Calculations on GeHfO₄ [I4₁/amd] with DFT-LDA yield a calculated E_gap of 4.2 eV. Calculations on the Ag-Zn-Al compound Ag₃ZnAl₆ [P3̄m1] with HSE yield a calculated E_gap of 0.0 eV. With mBJ, we obtain for Al₂CO [R3̄m] (+0.75% (101̄0) biaxial strain) a calculated E_gap of 1.6 eV. With SCAN0, we obtain for ordered Zr₀.₅Hf₀.₅GeO₄ [Immm] (under 5 GPa pressure) a calculated E_gap of 4.5 eV. Calculations on NiAs-type BaO [P6₃/mmc] (+2% equibiaxial strain in (101̄0), other strain components zero) with B3PW91 yield a calculated E_gap of 4.2 eV. Measurements on unstrained BaO (Fm-3m) find a band gap of 4.2 eV (single crystal). Calculations on ordered Mg₀.₂₅Cd₀.₇₅Te [P3m1] with HSE yield a calculated E_gap of 1.8 eV. With ωB97X, we obtain for Ca₂F₂Se [I4/mmm] a calculated E_gap of 8.3 eV. With r2SCAN0, we obtain for BiLaNa₂S₃Te [Pm] (+1% [001] uniaxial strain, lateral dimensions fixed) a calculated E_gap of 3.3 eV. With HSE, we obtain for AlAsGa₂P₂ [P3m1] (+3.6% (0001) biaxial strain) a calculated E_gap of 1.6 eV. With optPBE-vdW, we obtain for the Nb-Ga compound Nb₅Ga [P2/m] (+1.5% [100] uniaxial strain) a calculated E_gap of 0.0 eV. With TM, we obtain for the Y-Pt-Au compound Y₂PtAu [P4/mmm] (using the Ca₂PtAu cell parameters) a calculated E_gap of 0.0 eV. With GGA-PBEsol, we obtain for AgAu₂ISe₃Te [Cm] (using the AgAu₂TeSe₃Br cell parameters) a calculated E_gap of 0.4 eV. Calculations on BeCdSSe [Pmc2₁] with HSE yield a calculated E_gap of 3.0 eV. Calculations on AuKSSe [Pmc2₁] with r2SCAN+D3(BJ) yield a calculated E_gap of 1.1 eV. With r2SCAN+D3(BJ)-ATM+SOC, we obtain for Hf₃S₃Se₂Te [R3] a calculated E_gap of 0.6 eV. With r2SCAN50, we obtain for Ge₂O₇ScY [C2] a calculated E_gap of 9.4 eV. With DD-r2SCANH, we obtain for the magnesium zinc oxide Mg₂ZnO₃ [P3̄m1] (using the Mg₂CdO₃ cell parameters) a calculated E_gap of 5.5 eV. With HSE, we obtain for CNbSiZr [P6₃mc] a calculated E_gap of 0.0 eV. With HSE, we obtain for the Sc-Zr-Zn compound ScZrZn [P4/nmm] a calculated E_gap of 0.0 eV. Calculations on the Hf-W compound HfW [Fd3̄m] with OFR2 yield a calculated E_gap of 0.0 eV. With CAM-B3LYP, we obtain for the scandium indium tungsten oxide ScInW₂O₈ [P3̄m1] a calculated E_gap of 7.4 eV. Calculations on Sn4HfS4Se6 [P3m1] (on the lattice of Sn4GeS4Se6) with r2SCAN0 yield a calculated E_gap of 2.2 eV. With r2SCAN-L, we obtain for the Al-Co-Ni compound Al₄CoNi [P2/m] a calculated E_gap of 0.0 eV. Calculations on B2 AuLi (1/1 superlattice) with AM05 yield a calculated E_gap of 0.0 eV. With r²SCAN, we obtain for SrZrSi2O7 [C2] (+2% biaxial strain in the (001) plane) a calculated E_gap of 5.1 eV. With mBJ, we obtain for Cu₃NbSe₃Te [R3m] a calculated E_gap of 1.3 eV. Calculations on the thallium copper sulfide TlCuS [P4/nmm] with HISS yield a calculated E_gap of 0.8 eV. With evGW0@r2SCAN, we obtain for the potassium gold carbide KAuC₂ [P4/mmm] a calculated E_gap of 3.6 eV. Calculations on the nickel gallium phosphide NiGaP [F4̄3m] with HSEsol yield a calculated E_gap of 0.0 eV. Calculations on BrCoF [P2₁/m] with HISS yield a calculated E_gap of 4.5 eV. With PBEsol+DMFT, we obtain for the zirconium molybdenum carbide Zr₂Mo₂C₃ [R3̄m] a calculated E_gap of 0.0 eV. With LDA (VWN), we obtain for the Mo-Co compound MoCo [P4/mmm] a calculated E_gap of 0.0 eV.